Computed values

- ordered Mo0.5W0.5O3 in P4mm, no. 99, -2.4% uniaxial strain along [110]: rev-vdW-DF2 (remark: doubtful: the gap is so narrow that the bands may be inverted) reciprocal of the direction-averaged inverse hole effective mass 1.782 mₑ
- O4Rb3Tc in I-42m, no. 121, -1% uniaxial strain along [100]: HLE17 (remark: doubtful) reciprocal of the direction-averaged inverse hole effective mass 9.235 mₑ
- rock-salt rubidium fluoride, +2% uniaxial strain along [001]: PBEsol+D3(BJ) (remark: doubtful) reciprocal of the direction-averaged inverse hole effective mass 2.433 mₑ
- AlLaOSi in P6_3mc, no. 186, at 2.5 GPa: mTASK reciprocal of the direction-averaged inverse hole effective mass 0.709 mₑ